* the first transition state in the aqueous cleavage of the In-O bond of In(OH)2(H2O)-OIn(OH)2(H2O) (a cluster model of In2O3) by HF, 3 further explicit waters, etchant at 1 mol/L, a path on which the metal first binds the new group; at this point: In-F forms: ωB97M-V/SMD//B3LYP-D4 In-O Wiberg bond order (bond to the leaving group) 0.41, intrinsic atomic orbital charge on the central In 1.65 e, intrinsic atomic orbital charge on the leaving O -0.91 e, In-F Wiberg bond order (forming bond) 0.09
* first transition state in the aqueous cleavage of the In-O bond of [In(OH)3-OSi(OH)3]⁻ (a cluster model of a silicate of In) by H2O2 (keeping its O-O bond), 3 further explicit waters, etchant at 1 mol/L, a path on which the metal first binds the new group; at this point: In-O forms: ωB97M-V/SMD//B3LYP-D4 In-O Wiberg bond order (bond to the leaving group) 0.45, intrinsic atomic orbital charge on the central In 1.58 e, intrinsic atomic orbital charge on the leaving O -1.05 e, In-O Wiberg bond order (forming bond) 0.08
* intermediate in the aqueous cleavage of the In-O bond of InF2(H2O)-OIn(OH)2(H2O) (a cluster model of In2O3) by HF with H3O⁺, 3 further explicit waters, etchant at 1 mol/L, its parts already together, a path on which the metal first binds the new group; at this point: with the bond whole and a new group other than water on the metal: ωB97M-V/SMD//B3LYP-D4 In-O Wiberg bond order (bond to the leaving group) 0.37, intrinsic atomic orbital charge on the central In 1.65 e, intrinsic atomic orbital charge on the leaving O -0.90 e
* intermediate in the aqueous cleavage of the In-O bond of In(OH)2(H2O)-OIn(OH)2(H2O) (a cluster model of In2O3) by HF2⁻ with NH4⁺, 3 further explicit waters, etchant at 1 mol/L, its parts already together, a path on which the metal first binds the new group; at this point: with the bond whole and a new group other than water on the metal: ωB97M-V/SMD//B3LYP-D4 In-O Wiberg bond order (bond to the leaving group) 0.38, intrinsic atomic orbital charge on the central In 1.59 e, intrinsic atomic orbital charge on the leaving O -0.90 e, In-F Wiberg bond order (new bond) 0.35
* second transition state (TS2) in the mechanism by which H3PO4 cleaves the In–O bond of In(OH)F(H2O)-OIn(OH)2(H2O) (a cluster representing In2O3) in water, 3 further explicit waters, etchant at 1 mol/L, a path on which the metal first binds the new group; at this point: In-O breaks: ωB97M-V/SMD//B3LYP-D4 In-O Wiberg bond order (bond to the leaving group) 0.10, intrinsic atomic orbital charge on the central In 1.62 e, intrinsic atomic orbital charge on the leaving O -0.91 e
* the second transition state in the aqueous cleavage of the In-O bond of In(OH)2(H2O)-OIn(OH)2(H2O) (a cluster model of In2O3) by NH3, 3 further explicit waters, etchant at 1 mol/L, a path on which the metal first binds the new group; at this point: In-O breaks: ωB97M-V/SMD//B3LYP-D4 In-O Wiberg bond order (bond to the leaving group) 0.08, intrinsic atomic orbital charge on the central In 1.59 e, intrinsic atomic orbital charge on the leaving O -0.92 e
* second intermediate in the aqueous cleavage of the In-O bond of In(OH)2(H2O)-OZn(OH)(H2O)2 (a cluster model of an oxide of In, Ga, Zn or Sn, such as IGZO or ITO) by HF, 3 further explicit waters, etchant at 1 mol/L, a path on which the metal first binds the new group; at this point: with the bond whole and a new group other than water on the metal: ωB97M-V/SMD//B3LYP-D4 In-O Wiberg bond order (bond to the leaving group) 0.18, intrinsic atomic orbital charge on the central In 1.61 e, intrinsic atomic orbital charge on the leaving O -0.81 e, In-F Wiberg bond order (new bond) 0.44